Simulation summary

We ran r2SCAN+rVV10 on MnNa6Te4 (P6_3mc) and found that its first-neighbor distance r(Mn–Te) is 2.71 Å and its first-neighbor distance r(Na–Te) is 3.03 Å.
We ran r2SCAN meta-GGA on Cu6Ga6La (Immm) and found that its first-neighbor distance r(Cu–Ga) is 2.53 Å, its distance between nearest copper atoms is 2.54 Å, its distance between nearest gallium atoms is 2.59 Å and its first-neighbor distance r(La–Ga) is 3.01 Å.